## Hf1 Ni6 Sc3 Zr2 in C2/m, no. 12
PBEsol results
remark: doubtful: the cell and its end members may not have kept one structure
mixing energy relative to ScZrNi₂ and ScHfNi₂ in the P4/mmm structure: -0.329 meV/atom